DFT results

At the r²SCAN level, CaF₄Mg (No. 15) shows a low-frequency dielectric constant of 7.0.
According to r2SCAN+U and HSE06, huntite-type samarium ferroborate has a low-frequency dielectric constant of 18.2.
At the r2SCAN+U and HSE06 level, Ca2NbMoO6 (C2/m) shows a low-frequency dielectric constant of 27.0.
At the r²SCAN level, MgO₉Zr₄ (No. 12) shows a low-frequency dielectric constant of 17.8.